1. YbSiF<sub>7</sub> in P2<sub>1</sub>: r2SCAN shifted to the HSE06 gap n(589 nm) at 32° from the a axis 1.39, refractive index along the b axis at 589 nm 1.40, index of refraction at 589 nm for light polarized 44° from the c-axis 1.41
2. GdMnGe2O7 in Cmme: r2SCAN+U shifted to the HSE06 gap real part of the refractive index for E ∥ a at 589 nm 1.91, refractive index along the b axis at 589 nm 2.04, n<sub>c</sub>(589 nm) 2.01
3. V3O4F2 in P-1: r2SCAN+U shifted to the HSE06 gap refractive index at 589 nm in a direction 48° from the b axis 2.59, n(589 nm) at 39° from the a axis 2.92, index of refraction at 589 nm for light polarized 25° from the c-axis 3.91
4. TlMnVBr<sub>6</sub> in C2: r2SCAN+U+rVV10 shifted to the HSE06 gap n(589 nm) at 33° from the a axis 2.06, index of refraction at 589 nm for light polarized 32° from the c-axis 2.15, refractive index along the b axis at 589 nm 2.24